Computed values

With LAK on r2SCAN geometries, we obtain for an In atom (with a share of the trapped electrons; neighbours O at 2.16, 2.35, 2.35 and 2.64 Å; nearest metal Ga at 3.28 Å; 3.98 Å from the defect) at interstitial H (charge -1; as a hydroxyl; nearest metals In at 2.4 Å, Zn at 2.5 Å, Ga at 2.6 Å, Zn at 2.9 Å and In at 3.0 Å) in amorphous InGaZnO4 (remark: such values missed their lab check, which had only other elements; a learned potential made the glass; the structure isn't a minimum in HSE06; it may ionize in a larger cell; metals trap two of the electrons, and in HSE06 such forms are almost never as stable as charge +1) a quadrupole coupling C_Q of ¹¹⁵In of -198 MHz and a field-gradient asymmetry η of 0.52.